DFT results

Within HSE, MoTa5 (10-10) (space group P-3m1) (12.0 Å thick film) is found to have an electronic DOS in a window of about ±0.2 eV centered on the Fermi energy of 0.892 states/eV per atom. Within r²SCAN, the (100) surface of La3Si2C2 (space group I4/mmm) (3.8 Å film) is found to have an electronic DOS in a window of about ±0.2 eV centered on the Fermi energy of 0.767 states/eV per atom. Within r²SCAN, NiPd5 (10-10) (space group R32) (6.7 Å thick film) is found to have an electronic DOS in a window of about ±0.2 eV centered on the Fermi energy of 0.860 states/eV per atom and a maximum spin magnetic moment on a single atom of 1.295 μB. Within vdW-DF3-opt2, a (0001)-oriented film of Au2Pt3 (t_film ≈ 12 Å, surface ∥ parent {111}_cubic) is found to have an electronic DOS in a window of about ±0.2 eV centered on the Fermi energy of 0.970 states/eV per atom. Within GGA-PBEsol, the (110) surface of Ru2CoNi2Al5 (space group P4/mmm) (6.2 Å film) is found to have an electronic DOS in a window of about ±0.2 eV centered on the Fermi energy of 0.648 states/eV per atom, a degree of spin polarisation around EF of -4.13 % and a maximum spin magnetic moment on a single atom of 0.193 μB. The (110) surface of ScSbSe (space group P4/nmm) (5.4 Å film) was studied in r²SCAN+rVV10 (remark: doubtful), where its electronic DOS in a window of about ±0.2 eV centered on the Fermi energy equals 0.561 states/eV per atom. GaPtSr (11-20) (space group P-6m2) (6.5 Å thick film) was studied in MGGAC (remark: doubtful), where its electronic DOS in a window of about ±0.2 eV centered on the Fermi energy equals 0.506 states/eV per atom. Within r²SCAN+rVV10, AgPdSrSi2 (100) (space group I-4m2) (6.5 Å thick film) is found to have an electronic DOS in a window of about ±0.2 eV centered on the Fermi energy of 0.587 states/eV per atom. Within GGA-PBEsol, SnPd2La2 (space group P4/mbm) is found to have an electronic DOS in a window of about ±0.2 eV centered on the Fermi energy of 0.682 states/eV per atom, a G_VRH of 32.20 GPa, a Young's modulus (Voigt–Reuss–Hill average) of 85.73 GPa, a C11 of 118.5 GPa, a C12 of 61.51 GPa and a C13 of 70.72 GPa. Within r²SCAN, Sn4SbP2 (space group R-3m) is found to have an electronic DOS in a window of about ±0.2 eV centered on the Fermi energy of 0.316 states/eV per atom, a G_VRH of 32.06 GPa, a Young's modulus (Voigt–Reuss–Hill average) of 79.76 GPa, a C11 of 100.1 GPa, a C12 of 37.45 GPa and a C13 of 28.89 GPa. Within GGA-PBEsol, Zr3PtPd2Zn3 (space group P-62m) is found to have an electronic DOS in a window of about ±0.2 eV centered on the Fermi energy of 0.699 states/eV per atom. Within GGA-PBEsol, GaRuMg (100) (space group Amm2) (6.3 Å thick film) is found to have an electronic DOS in a window of about ±0.2 eV centered on the Fermi energy of 0.878 states/eV per atom. Within rev-vdW-DF2, the (001) surface of YAl (space group Cmcm) (4.4 Å film) is found to have an electronic DOS in a window of about ±0.2 eV centered on the Fermi energy of 1.225 states/eV per atom. The (11-20) surface of Sn2AsTe (space group R3m) (4.1 Å film) was studied in SCAN+rVV10, where its electronic DOS in a window of about ±0.2 eV centered on the Fermi energy equals 0.277 states/eV per atom. Within r²SCAN, La2AsSb (110) (space group P4/mmm) (15.7 Å thick film) is found to have an electronic DOS in a window of about ±0.2 eV centered on the Fermi energy of 0.058 states/eV per atom. LaNiGeN (space group P4/nmm) was studied in r²SCAN+rVV10, where its electronic DOS in a window of about ±0.2 eV centered on the Fermi energy equals 0.480 states/eV per atom.